DFT results

HSE predicts that Ag8Tl (I4/mmm) (remark: doubtful: the k-mesh, or the interpolation on it, may be too coarse) has a density of electronic states g(E) within roughly 0.2 eV on either side of the Fermi level of 0.234 states/eV per atom.

MS2 gives Cu7Si2 (P-3m1) (at 12 GPa) a density of electronic states g(E) within roughly 0.2 eV on either side of the Fermi level of 0.225 states/eV per atom.

DFT-LDA gives InAu2Sb (P4/mmm) a density of electronic states g(E) within roughly 0.2 eV on either side of the Fermi level of 0.407 states/eV per atom and an average Fermi velocity of 10.52 10⁵ m/s.

DFT-LDA gives PtCu2Al4 (C2/m) (fixed CoCu2Al4 cell) a density of electronic states g(E) within roughly 0.2 eV on either side of the Fermi level of 0.363 states/eV per atom.

OFR2 gives Ni5PtSi3 (Amm2) a density of electronic states g(E) within roughly 0.2 eV on either side of the Fermi level of 0.253 states/eV per atom.

r²SCAN predicts that ZrTa2C3 (I4/mmm) has a density of electronic states g(E) within roughly 0.2 eV on either side of the Fermi level of 0.287 states/eV per atom.

HISS+SOC predicts that CoNiGe2 (P21/m) has a density of electronic states g(E) within roughly 0.2 eV on either side of the Fermi level of 0.262 states/eV per atom.

r²SCAN gives Al5MoRh4 (P4/mmm) (fixed Ti5MoRh4 cell) a density of electronic states g(E) within roughly 0.2 eV on either side of the Fermi level of 0.466 states/eV per atom, a spin polarization near the Fermi level of 19.32 %, an isotropic shear modulus μ (Hill approximation) of 53.93 GPa, an isotropic Young's modulus in the Voigt–Reuss–Hill (VRH) scheme of 142.0 GPa, a single-crystal elastic constant C11 of 149.6 GPa and a single-crystal elastic constant C12 of 121.5 GPa.

TPSS predicts that Ti2GeN (P6_3/mmc) (+2.25% shear, axes [0001] and [1-100]) has a density of electronic states g(E) within roughly 0.2 eV on either side of the Fermi level of 0.533 states/eV per atom.

GGA-PBEsol predicts that CoNi4Cu3 (P2/m) (ε_biax = +2% in the (001) plane, all other strains zero) has a density of electronic states g(E) within roughly 0.2 eV on either side of the Fermi level of 1.168 states/eV per atom, a spin polarization near the Fermi level of -61.67 %, a maximum local spin moment of 1.781 μB, an energy relative to the unstrained structure of 12.33 meV per atom and an average in-plane normal stress (+ tensile, − compressive) of 8.727 GPa.

r²SCAN gives Cu2SnO4 (C2/m) (fixed Cd2SnO4 cell) a density of electronic states g(E) within roughly 0.2 eV on either side of the Fermi level of 0.819 states/eV per atom.

HSE predicts that Y2OsPt3Si4 (P-4m2) (+1.2% (001) biaxial strain) has a density of electronic states g(E) within roughly 0.2 eV on either side of the Fermi level of 0.238 states/eV per atom, an energy relative to the unstrained structure of 4.368 meV per atom and an average in-plane normal stress (+ tensile, − compressive) of 3.390 GPa.